Calculated properties

[DFT (r2SCAN)] orthorhombic CoRhGe2 (space group Pmc21): mean Bader charge (Co) = -0.03 e, mean Bader charge (Rh) = -0.42 e, mean Bader charge (Ge) = 0.22 e